With r2SCAN meta-GGA, we obtain for LiBSe3 (space group P-1) a CBM effective mass of 0.56 mₑ.